an O vacancy in a stack of amorphous Al2O3 between Mo(110) electrodes with 6.2 more O per nm², 3.9 Å from the electrode's outer plane at interface 2, in the amorphous Al2O3, at a site bonded to 3 Al, 8.9×10¹³ per cm²
functional: LAK
remark: one site in one model; includes a wider rearrangement of the stack; not checked against measurements
formation energy at the electrode's Fermi level (against O2 molecules): 5.79 eV
scavenging energy to move this site's O into the electrode (negative if favourable) (between the electrode's inner atoms): 4.76 eV
energy to move this site's O to the nearer interface (negative if favourable): 1.73 eV